Simulation summary

r²SCAN+rVV10 gives C₁₈H₁₄O₂ (P1̄) an electron effective mass m* of 3.20 mₑ.
r²SCAN+rVV10 gives C₄H₆N₂O₃ (P2₁2₁2₁) an electron effective mass m* of 9.10 mₑ.
r²SCAN+rVV10 gives C₁₆H₁₂N₂O (P1̄) an electron effective mass m* of 2.80 mₑ.
r2SCAN predicts that CdZnS₂ (P4̄m2) has an electron effective mass m* of 0.18 mₑ.
r²SCAN+rVV10 predicts that Bi2Te3 (C2/m) has an electron effective mass m* of 0.15 mₑ. In the lab, Bi2Te3 (tetradymite, R-3m) shows an electron mass of 0.58 m_e (density-of-states).
r²SCAN+rVV10 predicts that Ca₃SbP (Cmcm) has an electron effective mass m* of 0.57 mₑ.
r²SCAN+rVV10 gives C₁₉H₁₃N₃ (P1̄) an electron effective mass m* of 22.00 mₑ.
r²SCAN+rVV10 gives KLuGeS₄ (P2₁) an electron effective mass m* of 1.20 mₑ.
r2SCAN gives Ba2CaRe2N6 (C2/m) an electron effective mass m* of 1.10 mₑ.
r²SCAN+U+rVV10 gives Cs3Mn2Br2Cl5 (I4/mmm) an electron effective mass m* of 0.79 mₑ.
r²SCAN+rVV10 predicts that Cs2CdI2Cl2 (I4/mmm) has an electron effective mass m* of 0.46 mₑ.
r²SCAN+U+rVV10 predicts that CoU2F10·8H2O (P21/c) has an electron effective mass m* of 19.00 mₑ.